Computed values

HSE06 predicts that neutral Va_O (on the site with bonds of Al 1.75, Al 1.75, Al 1.87 Å) in θ-aluminium oxide (neutral charge state) (remark: this method missed its lab check) has a ΔEf referenced to half a gas-phase O2 molecule of 6.44 eV.

HSE06 predicts that neutral Va_O in rhombohedral yttrium oxide fluoride (neutral charge state) (remark: this method missed its lab check) has a ΔEf referenced to half a gas-phase O2 molecule of 6.92 eV.

RPA+ on HSE06's orbitals predicts that neutral Va_O in zircon-type hafnium orthosilicate (neutral charge state) (remark: this method missed its lab check) has a ΔEf referenced to half a gas-phase O2 molecule of 6.26 eV.

RPA+ on r2SCAN's orbitals predicts that a neutral F vacancy in BaF2 (fluorite-type, charge 0, unpaired electrons: 1) (remark: not checked against measurements) has a ΔEf referenced to half a gas-phase F2 molecule of 6.73 eV.

CCSD(T) embedded in RPA+ gives neutral Va_O in wurtzite beryllia (neutral charge state) (remark: this method missed its lab check) a ΔEf referenced to half a gas-phase O2 molecule of 8.15 eV.

HSE06 gives neutral Va_O (on the site with bonds of Hf 2.03, Hf 2.14, Hf 2.14 Å) in polar orthorhombic hafnium dioxide (neutral charge state) (remark: this method missed its lab check) a ΔEf referenced to half a gas-phase O2 molecule of 6.57 eV.

HSE06 gives neutral Va_O (on the site with bonds of Hf 2.04, Hf 2.14, Zr 2.17 Å) in ordered ferroelectric hafnium zirconate (neutral charge state) (remark: this method missed its lab check) a ΔEf referenced to half a gas-phase O2 molecule of 6.46 eV.

HSE06 predicts that a Schottky pair in rock-salt rubidium chloride has an unbound formation energy (fully charged constituents) of 2.02 eV.

CCSD(T) embedded in RPA+ predicts that neutral Va_F in rock-salt rubidium fluoride (neutral charge state, unpaired electrons: 1) (remark: not checked against measurements) has a ΔEf referenced to half a gas-phase F2 molecule of 6.54 eV.

HSE06 predicts that neutral Va_O (on the site with bonds of La 2.73, La 2.73, La 2.73, La 2.73, La 2.73, La 2.73 Å) in hexagonal lanthanum(III) oxide (neutral charge state) (remark: this method missed its lab check) has a ΔEf referenced to half a gas-phase O2 molecule of 6.22 eV.

HSE06 gives a Schottky pair in rock-salt magnesium sulphide (remark: not checked against measurements) an unbound formation energy (fully charged constituents) of 3.83 eV.

r²SCAN gives a neutral O vacancy in MgO (rock-salt, charge 0) (remark: this method missed its lab check) a ΔEf referenced to half a gas-phase O2 molecule of 7.40 eV.

RPA+ on HSE06's orbitals gives neutral Va_I in rock-salt rubidium iodide (neutral charge state, unpaired electrons: 1) (remark: this method missed its lab check) a ΔEf referenced to half a gas-phase I2 molecule of 4.16 eV.